Simulation summary

When ZnSe/ZnS0.6875Te0.3125 on Zn0.25Mg0.75S(001) is calculated with HSE06 with spin–orbit coupling, the electron barrier from the first layer into the second is 0.0691 eV, the hole barrier from the first layer into the second is -0.351 eV, the computed first layer's gap is 2.33 eV and the computed second layer's gap is 2.05 eV.